Simulation summary

Compound & Space group & Case & Theory & Remark & Result \\
\hline
CuZn7Ge8O23F & Pm, no. 6 & spin polarization neglected & r2SCANh & - & mean atomic volume 9.2 Å³/atom \\
Zr2Rh2N & P-3m1, no. 164 & - & DFT (r2SCAN) & - & enthalpy of formation -0.93 eV/atom \\
BaSrAs & R-3m, no. 166 & (0001)-oriented surface & r2SCAN+rVV10 & - & surface energy 0.26 J m-2 \\
Li3Sb(OH)6Cl2 & C2, no. 5 & (010)-oriented surface & r2SCAN+rVV10 & perhaps lowered by a distortion & surface energy 0.41 J m-2 \\
Mg11Zn4VS16 & I4/mmm, no. 139 & - & DFT (r2SCAN) & - & bulk modulus K 85 GPa \\
KSc2NbS4 & P2/c, no. 13 & (100)-oriented surface & DFT (r2SCAN) & - & workfunction 2.32 eV \\
TiSnO4 & Pmma, no. 51 & - & r2SCAN+U & - & mean atomic volume 12.6 Å³/atom \\
Zn2AuAlTe4 & I-42m & interstitial H & the study of a defect (r2SCAN, against HSE06's band edges) & - & defect formation energy at mid-gap under the most favorable growth conditions 1.91 eV \\